Simulation summary

At the r2SCAN+rVV10 level, CaHSeI (Pnma) shows a formation enthalpy of -1.28 eV atom⁻¹. At the r2SCAN+rVV10 level, Tl2MgSiSe4 (C2, No. 5) shows a formation enthalpy of -0.73 eV atom⁻¹. At the rev-vdW-DF2 level, LaBiOS2 (P2_1/m, No. 11) shows a formation enthalpy of -1.87 eV atom⁻¹. At the r²SCAN level, FeRh3 (I4/mmm, No. 139) shows a formation enthalpy of -0.09 eV atom⁻¹. According to PBEsol, Sr2Cu2Hg (R-3m, No. 166) has a formation enthalpy of -0.18 eV atom⁻¹. At the HSE06 level, Pb5Ta4O15 (C2) shows a formation enthalpy of -2.20 eV atom⁻¹. At the r²SCAN level, MgInSn4 (Pmmm, No. 47) shows a formation enthalpy of 0.10 eV atom⁻¹. According to r2SCAN+rVV10, CsAuTe (P-6m2) has a formation enthalpy of -0.77 eV atom⁻¹.